First-principles data

r2SCAN run on Al1 Li1 Si2 Th1 (I-4m2, No. 119) finished: L* value = 81, CIELAB a* (+ red, − green) = 4, colour coordinate b* = 7, metric chroma C*ab = 9